Computed values

Task: estimate the PET-OMAD-S (machine-learned potential) result for V6SiAs (Pm-3).
Answer: lowest zone-center optical phonon frequency (negative if imaginary) 168.9 cm-1

Task: estimate the DFT (PBEsol) result for Nb₃TaAs₂P₂ (Cm) ((010) biaxial strain, ε = +2.25%).
Answer: cell volume per atom 17 Å^3/atom

Q: What does DFT (PBEsol) give for AgPtCoRu (Pmmm)?
A: The calculated bandgap energy is 0.0 eV.

Task: estimate the PET-OMAD-S (machine-learned potential) result for GaInBSb₃ (P3m1).
Answer: compression modulus 54 GPa